## ThAl12 (space group I4/mmm)
r²SCAN results
energy of formation: -0.1 eV per atom

## Zn2HfO4 (space group C2/m, monoclinic)
HSE results
computed least direct gap: 4.56 eV
computed band gap with spin-orbit coupling: 4.55 eV

## monoclinic gallium sesquiselenide
DD-r2SCANH with spin-orbit coupling results
computed band gap: 2.4 eV
measured: band gap = 1.98 eV (β, 300 K, indirect, optical absorption)

## Mg2GeS4 (space group Pnma), wavelength: 589
HSE06 with independent particles results
absorption coefficient at 589 nm on HSE06's bands: 0 per μm
electronic permittivity by independent particles on HSE06's bands: 4.94
Abbe number on HSE06's bands: 20.8

## In6Se7 (space group P21/m, monoclinic)
HSE results
computed band gap: 0.3 eV
measured: band gap = 0.34 eV (monoclinic, In6Te7 type, indirect)

## Ni2Co(PO4)2 (space group P21, monoclinic)
r2SCAN+U results
energy of formation: -2.0 eV per atom

## InCrO3 (space group R3c, rhombohedral)
r²SCAN results
density: 6.50 g/cm³
energy above competing phases: 50 meV/atom
cohesive energy: 4.97 eV/atom

## BaMn2Si2O7 (space group C2/c, monoclinic), (110) surface
r2SCAN+U results
surface energy: 0.8 J/m²

## Sc2WC2 (space group C2/c, monoclinic)
GGA-PBEsol results
energy of formation: -0.5 eV per atom

## alpha-hafnium oxyphosphate (space group C2/m, monoclinic)
r²SCAN results
volume: 13 Å³ per atom

## kesterite Ag2ZnSiSe4
HSE06+D3 results
net moment: 0.0 μB per atom

## Sr2BeN2 (space group I4/mmm, tetragonal)
HSE results
computed band gap: 1.8 eV